DFT results

compound, symmetry, case, theory, upper cut-off frequency enclosing 50% of the integrated spectral thermal conductivity κ(ω) for 100 nm grains [cm⁻¹], upper cut-off frequency enclosing 90% of the integrated spectral thermal conductivity κ(ω) for 100 nm grains [cm⁻¹]
brannerite-type cadmium metavanadate, "C2/m, #12", 300 K, DFT (r2SCAN), 118, 552
CuInTeS, "Cc, #9", 300 K, r²SCAN+rVV10, 41, 84
MgZn2O3, "Imm2, #44", 300 K, DFT (r2SCAN), 98, 224
Am2Ge2O7, "Fd-3m, #227", 600 K, DFT (r2SCAN), 74, 247
CoMn2S4, "C2/m, #12", 300 K, DFT (r2SCAN), 71, 221
CoMn3O8, "R-3m, #166", 600 K, r²SCAN+U+rVV10, 165, 326
Na2PdH4, "I4/mmm, #139", 300 K, DFT (r2SCAN), 70, 156
Zn3ScAlO6, "R3m, #160", 600 K, DFT (r2SCAN), 114, 313
wurtzite cadmium monoxide, -, 300 K, DFT (r2SCAN), 67, 153
Cu2AlSe2S, Cc, at 300 K, DFT (r2SCAN), 47, 90
AgCr(PO4)2, "P-1, #2", 300 K, r²SCAN+U, 95, 296
SmSF, P4/nmm, at 300 K, DFT (r2SCAN), 82, 233
Ca3AlP3, "Pnma, #62", 600 K, DFT (r2SCAN), 84, 208
BaNbSbO6, "P-31c, #163", 300 K, DFT (r2SCAN), 65, 277
RbLuBeF6, "P21/m, #11", 300 K, DFT (r2SCAN), 51, 241
double perovskite bismuth iron chromium oxide, -, 300 K, r²SCAN+U, 55, 213
Na2PtO3, Fddd, at 300 K, DFT (r2SCAN), 88, 229
NiAl2O4 (nickel(II) aluminate), "P4122, #91", 600 K, r²SCAN+U, 125, 302
MgFeAlO4, P4122, at 300 K, r²SCAN+U, 109, 268
BaLa2CoS5, "I4/mcm, #140", 600 K, DFT (r2SCAN), 45, 151
Sr2Mn2OSe2F2, I4/mmm, at 300 K, DFT (r2SCAN), 83, 250
MnAlO3, P-1, at 300 K, r²SCAN+U, 146, 385
Ba4SiP4, "P-43n, #218", 300 K, r²SCAN+rVV10, 34, 57
Cu2HfTe3, "C2/m, #12", 300 K, DFT (r2SCAN), 38, 73